Calculated properties

According to r2SCAN, a neutral titanium vacancy defect (Vac(Ti)) in HfZr2TiO8 [I-4, no. 82] (periodic cell with 48 atoms) has a mean radial shift ⟨Δr⟩ of the defect's first neighbours (negative if inward) of 0.167 Å and a greatest distance moved by any host atom of 0.171 Å.
According to PBEsol, the (100) Ca2Sb surface [I4/mmm, no. 139] (d_slab = 7.1 Å) has an E_surf of 0.70 J m-2.
At the PBE+D3(BJ) level, TaSnS2Se2 [Pm, no. 6] shows a density of electronic states g(E) within roughly 0.2 eV on either side of the Fermi level of 0.415 states/eV per atom.
According to PBE, a neutral interstitial hydrogen atom (H(i)) in columbium carbide [F-43m, no. 216] (periodic cell with 32 atoms) has a greatest distance moved by any host atom of 0.075 Å.